DFT results

[r2SCAN+rVV10] α-cristobalite SiO2(101) with 4.9 single silanols per nm², band of the antisymmetric deformation of CH3 bonded to Si (6 modes per cell) at the reacting site before the step O-SiMe3* + Sn(NMe2)4 → O-Sn(NMe2)3* + SiMe3(NMe2) (earlier: SiMe3(NMe2) binds at O-H and loses NMe2 as HNMe2), 1.6 nm² cell (remark: such values missed their lab check in r2SCAN+rVV10): intensity-weighted band centre (harmonic) = 1456 1/cm, vibrational wavenumber in the harmonic approximation with hydrogen exchanged for deuterium = 1049 1/cm
[rev-vdW-DF2] bare m-HfO₂(-111), band of the symmetric Mo-F stretch of F bonded to Mo (one mode per cell) at the reacting site after the step MoF6 → MoF5* + F*, 1.3 nm² cell (remark: such values missed their lab check in r2SCAN+rVV10; other bonds also changed, which the equation doesn't show; the product may have lower forms): ν̃_harm = 677 1/cm